Simulation summary

r2SCAN meta-GGA gives ZrGeSb (Pnma) a ΔEf of -0.6 eV per atom.